Simulation summary

Calculations on fluorine at the oxygen position (site 3 of 3) in tantalum oxide Ta₂O₅ (Cmmm, no. 65) (1 in every 20 substituted) with SevenNet-0 (machine-learned potential) yield a ΔE_sub of 0.11 eV.
With LAK, we obtain for Sn substituting for Ge (site 2 of 6) in SiGe (P3m1) (1 in 18) (remark: doubtful: it includes the strain energy of another functional's geometry) a ΔE_sub of 0.57 eV.
Calculations on tantalum at the tungsten position in tungsten tin selenide WSnSe₄ (P6̄m2, no. 187) (1 in every 4 substituted) with DFT (LDA) (remark: doubtful: it includes the strain energy of another functional's geometry) yield a ΔE_sub of -1.38 eV.
With DFT (PBEsol), we obtain for manganese at the iron position in lithium iron oxide LiFeO₂ (I4₁/amd, no. 141) (1 in every 8 substituted) a ΔE_sub of -1.54 eV.
Calculations on Ga substituting for Mg (4-fold site) in Mg2AlN2I (I-4m2) (1 in 10) with DFT (PBEsol) yield a ΔE_sub of 2.08 eV.
With DFT (PBEsol), we obtain for P substituting for O (site 1 of 9) in La5YO9 (Cm) (1 in 18) a ΔE_sub of 6.10 eV.
With PET-OMAD-S (machine-learned potential), we obtain for aluminum at the hafnium position in ordered Ti₀.₅Hf₀.₅Se₂ (P3̄m1, no. 164) (1 in every 4 substituted) (remark: doubtful: it includes the strain energy of another functional's geometry) a ΔE_sub of 2.34 eV.
Calculations on As substituting for O (site 3 of 5) in SiO2 (C2) (1 in 16) with DFT (PBEsol) (remark: doubtful) yield a ΔE_sub of 6.10 eV.
Calculations on phosphorus at the oxygen position (next to 1 Ga and 3 In) in indium gallium zinc oxide InGaZnO₄ (R3m, no. 160) (1 in every 16 substituted) with SevenNet-0+D3(BJ) (machine-learned potential) yield a ΔE_sub of 5.50 eV.
Calculations on platinum at the cobalt position in fluorite-type CoSi₂ (Fm3̄m, no. 225) (1 in every 8 substituted) with DFT (r2SCAN) yield a ΔE_sub of -0.17 eV.
Calculations on manganese at the indium position (site 1 of 2) in ordered In₀.₅Ga₀.₅Se₀.₇₅Te₀.₂₅ (P3m1, no. 156) (1 in every 8 substituted) with PW91 (remark: doubtful: it includes the strain energy of another functional's geometry) yield a ΔE_sub of 0.86 eV.
Calculations on indium at the aluminum position in Ti-Co-Al compound TiCo₄Al (F4̄3m, no. 216) (1 in every 4 substituted) with PET-OMat-S (machine-learned potential) yield a ΔE_sub of 0.93 eV.